1. Ra2ZrSe4 in I4/mmm, #139: r2SCAN+rVV10 calculated least direct gap with spin-orbit coupling 0.61 eV